When olivine-type MgAl2S4 is calculated with Boltzmann equation in r2SCAN+rVV10, the r2SCAN BTE coherent share of κ_lat at room temperature is 6.83 %, the κ_lat anisotropy (most conductive over least conductive direction) at room temperature in r2SCAN with a dispersion correction is 2, the lattice thermal conductivity along the least conductive direction at room temperature (dispersion-corrected r2SCAN) is 3.97 W/(m K), the mode-averaged phonon linewidth normalized by frequency at room temperature in r2SCAN with van der Waals corrections is 1.3 % and the average lattice thermal conductivity at room temperature from the Boltzmann transport equation with r2SCAN is 5.95 W/(m K).
We ran r2SCAN+rVV10 on the (11-20) surface of CdIn4Sb4Se in R3m and found that its ionization potential is 4.9 eV.
When Sr3YIr8 in P-4m2, no. 115 is calculated with r2SCAN, the total magnetic moment per atom is 0.0 Bohr magnetons per atom.
When Zr4AlGe in I422 is calculated with anisotropic Eliashberg theory in r2SCAN, the anisotropic Migdal–Eliashberg critical temperature Tc (r²SCAN, SOC-corrected where applicable) is 0.4 K.